DFT results

formula & space group & theory & formation energy [eV/atom] & expt. \\
\hline
Sn$_2$Au$_2$La & #139 & WC & -0.62 & - \\
AuPdTi & #107 & SCAN & -0.78 & - \\
La2Lu2PSbBi2 & P2/m & r2SCAN meta-GGA & -1.25 & - \\
Ni2In-type CaF$_2$ & #194 & DFT (PBEsol) & -3.76 & CaF2 (α, Fm-3m): formation enthalpy -1220.2 kJ/mol, or -4.2155 eV/atom (298 K) \\